{"formula": "low-density a-InGaZnO4 (ρ = 4.75 g/cm³)", "case": "O atom (bonded to 2 In and 2 Zn; 2.79 Å from the defect) at an O vacancy holding one H (charge -1; as H on metal; the missing O was bonded to 2 In and 1 Ga; nearest metals Ga at 1.7 Å, In at 1.9 Å, Ga at 3.3 Å, Zn at 3.6 Å and In at 3.7 Å)", "xc": "LAK on r²SCAN geometries", "remark": "such values missed their lab check; a learned potential made the glass; it may ionize in a larger cell; metals trap two of the electrons, and in HSE06 such forms are almost never as stable as charge +1; the sign means little, as η is near 1", "quadrupole coupling C_Q of ¹⁷O [MHz]": -2.36}